DFT results

1. GaMnN2 in Pna21, #33: DFT-r2SCAN formation energy from the elements -0.42 eV/atom
2. Li2Sc2CO2 in R-3m: DFT-r2SCAN ε∞ 7.85, lowest optical phonon frequency ω_opt(Γ) 178 cm-1, frequency of the highest optical mode at the Γ point (LO–TO splitting included) 719 cm-1, lowest IR-active phonon frequency 178 cm-1, zero-frequency birefringence 3.09
3. Rb2CuNbTe4 in Fddd: r2SCAN+rVV10 total magnetic moment per atom 0.00 μB per atom
4. Tc2Mo4SnSe8 in P-1, #2: r2SCAN+rVV10 (remark: without LO-TO splitting) top zone-centre optical mode 336 cm-1